With RPBE, we obtain for Ge6PbSi5 (P3m1) an average DOS within approximately ±0.4 eV of the Fermi level of 0.115 states/eV per atom.
With PW91, we obtain for Sn3Ti5 (P63/mcm) (+2.4% biaxial strain in the (0001) plane, other dimensions held) an average DOS within approximately ±0.4 eV of the Fermi level of 1.012 states/eV per atom.
With DFT-LDA, we obtain for Ge8Mo2NbW (Pmmm) (-1% uniaxial strain along [100]) an average DOS within approximately ±0.4 eV of the Fermi level of 0.297 states/eV per atom.
Calculations on GeInSr (Pnma) (+1% uniaxial strain along [100]) with GGA-PBE yield an average DOS within approximately ±0.4 eV of the Fermi level of 0.355 states/eV per atom, a strain-induced change in total energy of 0.570 meV per atom and a uniaxial stress (tension positive) of 0.614 GPa.